First-principles data

bare (001) surface of C54-TiSi2, surface Ti atom (bonded to 7 Si, and to Cl of the adsorbate; level with the adsorbate-free surface's top heavy atom) beside adsorbed atomic Cl, adsorbate coverage of 0.64 per nm²; r²SCAN ΔSCF on r²SCAN+rVV10 geometries (remark: its lab check passed, but had no case like this; the thin slab distorts; the surface is metastable, as it has a lower form; includes a rearrangement of the slab; a bond of the surface opens); ΔBE(Ti 2p3/2) vs. the substrate peak 0.60 eV; initial-state contribution to the substrate-referenced titanium 2p3/2 binding-energy shift 0.89 eV; final-state (screening) contribution to the Ti 2p3/2 binding energy shift from the substrate line -0.29 eV
bare TiN(100), surface Ti atom (bonded to 5 N, and to C of the adsorbate; 0.1 Å below the adsorbate-free surface's top heavy atom; one of 2 alike) beside intact adsorbed CoCp(CO)2, coverage 0.86 per nm²; PBEsol ΔSCF on r²SCAN+rVV10 geometries (remark: its lab check passed, but had no case like this; partly dissociated, with a bond stretched by over 18%); ΔBE(Ti 2p3/2) vs. the substrate peak 0.07 eV